Calculated properties

EAM (force field) run on Pt8Ni (I4/mmm) finished: Voigt–Reuss–Hill shear modulus = 71.34 GPa, Hill-averaged Young's modulus = 197.3 GPa, elastic stiffness c11 = 383.9 GPa, elastic stiffness c12 = 208.2 GPa, elastic stiffness c13 = 247.5 GPa, elastic stiffness c33 = 351.2 GPa
MACE-MPA-0 (machine-learned potential) run on hexagonal Lu₂MgB₆ (P6₃/mmc) finished: Voigt–Reuss–Hill shear modulus = 152.3 GPa, Hill-averaged Young's modulus = 356.5 GPa, largest normal-mode wavenumber at the simulation cell's Brillouin-zone center = 689.1 cm-1, relative energy taking the P6/mmm atomic ordering with 67% unlike-species pairs as zero = -19.55 meV atom⁻¹, Poisson's ratio (Hill) = 0.170, vL (polycrystal) = 7.080 km s⁻¹
MACE-MPA-0 (machine-learned potential) run on Pb3SnMgTe5 (R3m) finished: Voigt–Reuss–Hill shear modulus = 20.31 GPa, Hill-averaged Young's modulus = 51.96 GPa, elastic stiffness c11 = 62.36 GPa, elastic stiffness c12 = 23.51 GPa, elastic stiffness c13 = 30.11 GPa, elastic stiffness c33 = 60.58 GPa
SevenNet-0 (machine-learned potential) run on hexagonal InVTiC (P6₃mc) finished: Voigt–Reuss–Hill shear modulus = 52.50 GPa, Hill-averaged Young's modulus = 139.7 GPa, elastic stiffness c11 = 204.5 GPa, elastic stiffness c12 = 105.2 GPa, elastic stiffness c13 = 100.4 GPa, elastic stiffness c33 = 217.4 GPa
MACE-MPA-0 (machine-learned potential) run on orthorhombic B₄PAsSb₂ (Amm2) finished: Voigt–Reuss–Hill shear modulus = 51.92 GPa, Hill-averaged Young's modulus = 138.0 GPa, Poisson's ratio (Hill) = 0.329, estimated Vickers hardness (empirical correlation) = 7.840 GPa, vL (polycrystal) = 6.216 km s⁻¹, shear sound speed (polycrystalline) = 3.141 km s⁻¹
MACE-MPA-0 (machine-learned potential) run on tetragonal PdCo₄Fe₅ (P4/mmm) finished: Voigt–Reuss–Hill shear modulus = 81.30 GPa, Hill-averaged Young's modulus = 213.7 GPa, elastic stiffness c11 = 264.5 GPa, elastic stiffness c12 = 138.8 GPa, elastic stiffness c13 = 170.1 GPa, elastic stiffness c33 = 236.6 GPa
PET-OMat-S (machine-learned potential) run on cubic GaCo₆MgC₂ (Fm-3m) finished: Voigt–Reuss–Hill shear modulus = 105.8 GPa, Hill-averaged Young's modulus = 271.1 GPa, elastic stiffness c11 = 392.2 GPa, elastic stiffness c12 = 113.3 GPa, elastic stiffness c44 = 87.86 GPa, Poisson's ratio (Hill) = 0.281
SevenNet-0 (machine-learned potential) run on trigonal TaTiLuO₆ (P-31c) finished: Voigt–Reuss–Hill shear modulus = 71.41 GPa, Hill-averaged Young's modulus = 186.1 GPa, elastic stiffness c11 = 290.2 GPa, elastic stiffness c12 = 137.5 GPa, elastic stiffness c13 = 108.0 GPa, elastic stiffness c33 = 181.7 GPa